First-principles data

Compound & Case & Method & Remark & Result \\
\hline
Si₀.₅Ge₀.₅(100)-(2×1), with one H on each dimer atom & etch step (*Ge)2(*SiH)GeF + HF(g) + H2O(g) → (*Ge)(*SiH)GeF2 + *GeH + H2O(g) (HF breaking the Ge-Ge back bond, with H2O as the proton's relay), simulation cell with a 1.22 nm² cross-section parallel to the surface & transition-state theory on RPBE//r2SCAN+rVV10 & r2SCAN+rVV10 missed its lab check on barriers; one random arrangement of the alloy & log10(k/s⁻¹) from the adsorbed state at 25 °C -16.5; log10(k/s⁻¹) from the adsorbed state at 250 °C -4.4; log10(k/s⁻¹) from the adsorbed state at 600 °C 2.0 \\
clean Si(001)-(2×1) under +1.5% biaxial strain & reaction Si2H6(g) → Si2H5* + H* (dissociative adsorption) at the two atoms of one dimer (bare Si and bare Si), cell cross-section 2.44 nm² parallel to the surface & transition-state theory on rev-vdW-DF2//r2SCAN+rVV10 & r2SCAN+rVV10 missed its lab check on barriers & log10(k/s⁻¹) from the adsorbed state at 800 °C 10.6; log10(k/s⁻¹) from the adsorbed state at 1000 °C 10.8 \\
hydroxylated α-cristobalite SiO₂(101) with 4.9 single silanols per nm² & reaction O-SiMe3* + H2O → O-H* + SiMe3(OH) (inhibitor's displacement; following O-H* + SiMe3(NMe2) → O-SiMe3* + HNMe2; the grafted Si is bonded to one O of the surface), cell cross-section 1.63 nm² parallel to the surface & transition-state theory on ωB97M-V//r2SCAN+rVV10 & not checked against measurements & log10(k/s⁻¹) from the adsorbed state at 300 °C -2.9; log10(k/s⁻¹) from the adsorbed state at 400 °C -0.7 \\